{"formula": "rhombohedral Co2Ti3WP6O24", "sg": "R3, rhombohedral", "xc": "r²SCAN+U shifted to the HSE06 gap", "direct absorption at 589 nm [per μm]": 3.7}
{"formula": "tetragonal InAuRh2", "sg": "P4/mmm, tetragonal", "xc": "DFT (r2SCAN)", "field gradient Vzz (In) [×10²¹ V/m²]": -0.17, "quadrupole coupling size (In) [MHz]": 3.14, "highest NQR line (In) [MHz]": 0.523}
{"formula": "trigonal IrTiCaO6", "sg": "P-31c, trigonal", "case": "Mössbauer hyperfine parameters of 193Ir", "xc": "DFT (r2SCAN)", "quadrupole splitting (Ir) [mm/s]": 0.39, "field gradient Vzz (Ir) [×10²¹ V/m²]": 2.50, "field gradient's asymmetry (Ir)": 0.18}
{"formula": "hexagonal Ir3Lu5", "sg": "P6_3/mcm, hexagonal", "case": "Mössbauer hyperfine parameters of 193Ir", "xc": "DFT (r2SCAN)", "quadrupole splitting (Ir) [mm/s]": -1.60, "field gradient Vzz (Ir) [×10²¹ V/m²]": -9.80, "field gradient's asymmetry (Ir)": 0.59}